{"formula": "YSc2InN4", "sg": "I-4m2", "xc": "PET-OMAD-S+D3(BJ) (machine-learned potential)", "K0 [GPa]": 187}
{"formula": "Sn3Ge3Si6N16", "sg": "P1", "xc": "r²SCAN", "cell length a [Å]": 5.976, "cell length b [Å]": 8.133, "c lattice constant [Å]": 8.145, "calculated density [g/cc]": 4.670, "average nearest-neighbour interatomic distance [Å]": 1.768}